Zr₂TiV₆Mn₃ (space group Immm, No. 71), ε_[001] = +1%, uniaxial by HSEsol → mean density of states in a window of roughly ±0.4 eV centred on E_F 0.738 states/eV per atom